First-principles data

r²SCAN gives an isolated sheet of Bi2S3 (in the Bi2Se3 lattice) an average nearest-neighbor distance of 2.637 Å, a vertical height h between the lowest and highest atoms of 5.487 Å and an average first-shell bond length around the S site of 2.717 Å.

r²SCAN gives WTiSi4 (space group Amm2, #38) (biaxially strained by -3.6% in the (001) plane, cell otherwise fixed) an average nearest-neighbor distance of 2.476 Å, a distance from tungsten to the closest atom in its first coordination shell of 2.534 Å and a longest W–neighbour distance in the first coordination sphere of 2.690 Å.